First-principles data

crystal	space group	system	theory	remark	result
tetragonal Al3Nb	#139	Re_{Al}, most stable of the symmetry-inequivalent sites	PBEsol on r2SCAN geometries	not checked against measurements	defect formation energy of dissolved Re, chemical potentials fixed by bulk Re and bulk Al 2.13 eV
As2Se3 (amorphous)	-	one HF molecule, site of lowest insertion energy in one supercell, nearest atom of the unperturbed glass 2.96 Å from its center, tightest contact H–Se 2.20 Å	PBE0-D3(BJ) on r2SCAN+rVV10 geometries	not checked against measurements; a learned potential made the glass	ΔE_sol (free gas → dissolved state, negative if exothermic) -0.49 eV
single Rh impurity atom in densified SiO2 glass	-	charge q = +3, EF − E_VBM = Eg/2, mean of the per-cell minimum-energy sites	PBEsol on r2SCAN geometries	not checked against measurements; the glass is a bond-switching model	solution energy with respect to elemental bulk Rh 9.33 eV; solution energy relative to a free rhodium atom 2.65 eV
RhSi	Pnma	Na on Si's site	RPBE on r2SCAN geometries	not checked against measurements	defect formation energy of dissolved Na, chemical potentials fixed by bulk Na and bulk Si 3.28 eV
yttrium interstitial in amorphous Ir45Ta55	-	optimized from starting points in the largest free-volume pockets, avg. over sites	PBEsol on r2SCAN geometries	not checked against measurements; a learned potential made the glass	solution energy with respect to elemental bulk Y 0.81 eV; solution energy at the saddle point of the lowest-barrier hop, relative to bulk Y 3.85 eV
cubic Ni3Si	#221	Au_{Si}	r2SCAN	not checked against measurements	defect formation energy of dissolved Au, chemical potentials fixed by bulk Au and bulk Si 3.11 eV
cubic AlRh	#221	Ca_{Rh}	r2SCAN	not checked against measurements; may not be converged with the cell's size	defect formation energy of dissolved Ca, chemical potentials fixed by bulk Ca and bulk Rh 4.36 eV
TaC	Fm-3m	interstitial S, most stable site, S takes a site of C and pushes that atom out, S next to 1 C and 6 Ta, host C displaced off the lattice sites, S taken from S2 gas	r2SCAN	not checked against measurements; the small cell strains the interstitial, raising its energy	heat of solution without zero-point correction 6.37 eV; heat of solution with zero-point correction 6.42 eV
Ta4N3	I4/mmm	Hf on Ta's site, vacancy-ordered rock-salt structure, the lowest of the inequivalent sites	optB86b-vdW on r2SCAN geometries	not checked against measurements	defect formation energy of dissolved Hf, chemical potentials fixed by bulk Hf and bulk Ta -1.19 eV
hexagonal NbSi2	#180	B_{i}, most favorable B site, 4 Si + 4 Nb coordination, μ_B = μ(α-rhombohedral B)	r2SCAN	not checked against measurements	heat of solution without zero-point correction 0.94 eV
an extra Co atom in amorphous GeO2	-	charge +1, Fermi level at mid-gap, mean over cells' lowest sites	PBEsol on r2SCAN geometries	not checked against measurements; a learned potential made the glass	solution energy with respect to elemental bulk Co 1.38 eV; solution energy relative to a free cobalt atom -4.44 eV
cubic AlOs	#221	bound He–vacancy pair, with the vacancy on the Os site,, He coordinated by 8 Al and 6 Os, vacancy formation energy included, He referenced to He gas and removed Os to elemental Os	r2SCAN+rVV10 on rescaled r2SCAN geometries	not checked against measurements	heat of solution without zero-point correction 3.17 eV; solution energy E_sol with r²SCAN ZPE 3.25 eV